Simulation summary

Calculations on Fe1 Nb5 in Cmmm, No. 65 (lattice parameters set to V5Fe values) with HSE06 yield a density of states within about 0.2 eV of the Fermi level of 0.458 states/eV per atom.
Calculations on Cu3 Ir1 in Pmm2, No. 25 with AM05 yield a density of states within about 0.2 eV of the Fermi level of 0.699 states/eV per atom.
Calculations on SnSTe in P63mc (+2% uniaxial strain along [1-100]) with r2SCAN+D3(BJ) yield a density of states within about 0.2 eV of the Fermi level of 0.177 states/eV per atom, an energy relative to the unstrained cell of 1.814 meV/atom and a uniaxial stress, positive in tension of 1.199 GPa.
With LDA, we obtain for Mo2 S3 Te3 Zr1 in P3m1, No. 156 a density of states within about 0.2 eV of the Fermi level of 0.464 states/eV per atom.
With HSEsol, we obtain for Al1 Zn3 in I4/mmm, No. 139 a density of states within about 0.2 eV of the Fermi level of 0.254 states/eV per atom and a mean Fermi velocity of 16.43 10⁵ m/s.
With HISS+SOC, we obtain for Al1 La1 Zn3 in I4mm, No. 107 a density of states within about 0.2 eV of the Fermi level of 0.328 states/eV per atom.
Calculations on TiAl5 in Amm2 with SOGGA11 yield a density of states within about 0.2 eV of the Fermi level of 0.605 states/eV per atom, a Drude plasma energy (mean over directions) of 5.257 eV and a resistivity times mean free path, ρλ (mean over directions) of 11.13 10⁻¹⁶ Ω m².
With BEEF-vdW, we obtain for Cu1 La4 Zn1 in P4/mmm, No. 123 (remark: doubtful) a density of states within about 0.2 eV of the Fermi level of 1.390 states/eV per atom.
Calculations on Ge1 In2 Ni3 in P6/mmm, No. 191 (lattice parameters set to Ni3In2Sn values) with HISS yield a density of states within about 0.2 eV of the Fermi level of 0.235 states/eV per atom, a spin polarisation near the Fermi level of 10.05 % and a largest spin moment on one atom of 0.309 μB.
With optB86b-vdW, we obtain for Bi1 Sb1 Sc2 in P63/mmc, No. 194 (at p = 4 GPa) a density of states within about 0.2 eV of the Fermi level of 0.236 states/eV per atom.
With TM, we obtain for Au2 Ba1 Sb2 in P21/m, No. 11 a density of states within about 0.2 eV of the Fermi level of 0.344 states/eV per atom.
With r²SCAN, we obtain for TaW3 in P4/nmm a density of states within about 0.2 eV of the Fermi level of 0.324 states/eV per atom.
With PBEsol, we obtain for Li1 Ni1 Te2 in R-3m, No. 166 a density of states within about 0.2 eV of the Fermi level of 0.698 states/eV per atom, a mean Fermi velocity of 4.596 10⁵ m/s, a shear modulus (Hill average) of 18.23 GPa, a Young's modulus (Hill average) of 48.06 GPa, an elastic constant C11 of 76.12 GPa and an elastic constant C12 of 26.84 GPa.
With LDA, we obtain for In1 Pd2 Pt1 in P4/mmm, No. 123 a density of states within about 0.2 eV of the Fermi level of 0.792 states/eV per atom, a mean Fermi velocity of 3.718 10⁵ m/s, a shear modulus (Hill average) of 61.41 GPa, a Young's modulus (Hill average) of 167.8 GPa, an elastic constant C11 of 259.1 GPa and an elastic constant C12 of 179.9 GPa.
With LDA (VWN), we obtain for α-Ta2C in P-3m1, No. 164 (+3.6% shear, axes [11-20] and [1-100]) a density of states within about 0.2 eV of the Fermi level of 0.249 states/eV per atom.
With PBEsol, we obtain for Ge2 La2 Ta1 Zr1 in Immm, No. 71 a density of states within about 0.2 eV of the Fermi level of 0.932 states/eV per atom, a shear modulus (Hill average) of 29.39 GPa, a Young's modulus (Hill average) of 77.53 GPa, a Poisson's ratio (Hill average) of 0.319, a longitudinal speed of sound in a polycrystal of 3.669 km/s and a transverse speed of sound in a polycrystal of 1.892 km/s.